Simulation summary

At the PBE level, LaIr3Si2 (space group Imma) shows a compression modulus of 192 GPa.
At the PBE level, A15 V3As shows a compression modulus of 194 GPa.
At the r2SCAN level, Mo4HfSb4 (space group I4/m, no. 87) shows a compression modulus of 124 GPa.
At the PBE level, Al2TaB6 (space group P6/mmm, no. 191) (no spin) shows a compression modulus of 210 GPa.
At the r2SCAN level, Fe2AsSe3 (space group C2/m, no. 12) shows a compression modulus of 129 GPa.
At the r2SCAN+rVV10 level, HgB2O3 (space group P-1, no. 2) shows a compression modulus of 41 GPa.
At the r2SCAN+rVV10 level, Si4BiAs3 (space group P-3m1, no. 164) shows a compression modulus of 35 GPa.
According to r2SCAN, CuScC (space group F-43m, no. 216) has a compression modulus of 157 GPa.
At the r2SCAN+U level, Ir4Cr3O14 (space group Pnnm, no. 58) shows a compression modulus of 251 GPa.
At the r2SCAN level, Ir3La (space group R-3m, no. 166) shows a compression modulus of 197 GPa.
According to r2SCAN+rVV10, InAg3Rb2Te4 (space group P4_2/mcm, no. 132) has a compression modulus of 26 GPa.
At the r2SCAN level, RuTaP (space group P-62m, no. 189) (no spin) shows a compression modulus of 275 GPa.